First-principles data

crystal	symmetry	system	theory	V/N [Å³/atom]
In2YAlN4	Cm	-	PET-OMat-S (machine-learned potential)	15.1
monoclinic Si<sub>4</sub>GeSn<sub>3</sub>	P2, no. 3	+3% [010] uniaxial strain	r²SCAN	25.8